Calculated properties

[RPBE at r2SCAN's lattice] diamond cubic elemental silicon, defect pair of Au on a lattice site and C on a lattice site, defect charge -1, point group C3v: mean C–Si distance over 3 neighbors of the defect C atom in a 64-site cell with one k-point = 1.938 Å